DFT results

bare (100) face of TiN vs. amorphous SiO₂ with 4.1 OH per nm², initial uptake of bis(tert-butylimido)bis(dimethylamido)molybdenum after the inhibitor pyridine (100 Pa; a layer with a one-molecule gap in each cell wherever it stays), precursor partial pressure 10 Pa by transition-state theory on r2SCAN+rVV10 (no better than guessing on published processes) (remark: this method missed its lab check on sticking probabilities; first steps on ideal surfaces, not a film's selectivity; one patch of a glass that a learned potential made; the limits are for a further step that takes 1 s or no time; the slab has a lower form; this approach missed its lab check on selectivity; uptake on SiO2 may be too high; uptake on TiN(100) is rough) → lower end of the estimated range of log10 of the TiN(100) versus SiO₂ uptake-rate ratio at 150 °C -26.9, lower end of the estimated range of log10 of the TiN(100) versus SiO₂ uptake-rate ratio at 250 °C -26.2, lower end of the estimated range of log10 of the TiN(100) versus SiO₂ uptake-rate ratio at 350 °C -25.6, upper limit of the common logarithm of the ratio of the uptake rate on the (100) surface of TiN to that on SiO₂ at 150 °C -18.2, upper limit of the common logarithm of the ratio of the uptake rate on the (100) surface of TiN to that on SiO₂ at 250 °C -16.9, upper limit of the common logarithm of the ratio of the uptake rate on the (100) surface of TiN to that on SiO₂ at 350 °C -15.9